DFT results

With r2SCAN meta-GGA, we obtain for a substitutional silver impurity at the titanium site in rutile titanium dioxide (No. 136) (remark: this charge state isn't settled) a Bader charge of the Ag atom (defect charge -1) of 1.35 e.
With ωB97M-V//ωB97X-D3(BJ), we obtain for gaseous TiCl2(OAc) (name: (acetato)dichlorotitanium) (remark: not checked against measurements) an adiabatic electron affinity of 1.49 eV.
Calculations on an In atom (bonded to 5 O; to 6 O without the defect; 1.93 Å from the defect) at an O vacancy (charge 0; the missing O was bonded to 1 In, 1 Ga and 1 Zn; nearest metals Zn at 1.6 Å, Ga at 1.9 Å, In at 1.9 Å, Ga at 2.6 Å and Ga at 3.0 Å) in InGaZnO4 in the amorphous state with r2SCAN meta-GGA (remark: such values missed their lab check, which had only other elements; a learned potential made the glass) yield a quadrupole coupling C_Q of ¹¹⁵In of 252 MHz and a field-gradient asymmetry η of 0.49.
With scalar-relativistic ωB97M-V, we obtain for the gallium–tin neutral-atom pair in isolation (lowest state found, E(AB) − E(A) − E(B)) (remark: not checked against measurements) an interaction energy (0.7 Å apart) of 730.7 eV, an interaction energy (0.8 Å apart) of 451.2 eV, an interaction energy (0.9 Å apart) of 280.4 eV, an interaction energy (1 Å apart) of 172.9 eV, an interaction energy (1.1 Å apart) of 107.6 eV and an interaction energy (1.2 Å apart) of 67.98 eV.
Calculations on a substitutional sodium impurity at the tungsten site in 2H-tungsten diselenide (No. 194) with r2SCAN+rVV10 with HSE06 band edges yield a highest stable charge of 0.00 e and a lowest stable charge of -2 e.
With HSE06 (relaxed in HSE06), we obtain for an interstitial O2 molecule in amorphous In-Ga-Zn oxide (In:Ga:Zn = 2:3:1) (remark: a learned potential made the glass; not checked against measurements, and a related check on crystals missed) a standard deviation over sites beside voids of the effective correlation energy U of 0.36 eV.
With ωB97M(2)//PBE0-D3(BJ), we obtain for the gas-phase reaction AlH2(acac) → AlH(CH3C(O)CHC(CH2)O) + H2 (acac: acetylacetonate) (remark: the same calculation in ωB97M-V missed its lab check) a reaction enthalpy at 298 K of 115.3 kJ/mol.
Calculations on the gas-phase dissociation GeMe2I2⁺ (rearranged) → GeMeI2 + CH3⁺ with ωB97M-V//ωB97X-D3(BJ) (remark: not checked against measurements) yield a dissociation energy at 0 K of 4.21 eV.